Simulation summary

When tetragonal LaTcRhSi2 [I-4m2] is calculated with r2SCAN, the avg. Bader vol. (La) is 20.6 Å³, the avg. Bader vol. (Tc) is 19.0 Å³, the avg. Bader vol. (Rh) is 19.5 Å³ and the avg. Bader vol. (Si) is 15.6 Å³.

We ran r2SCAN+U+rVV10 on monoclinic KTl2WCl8 [P2/m] and found that its avg. Bader vol. (K) is 22.2 Å³, its avg. Bader vol. (Tl) is 31.5 Å³, its avg. Bader vol. (W) is 11.9 Å³ and its avg. Bader vol. (Cl) is 31.3 Å³.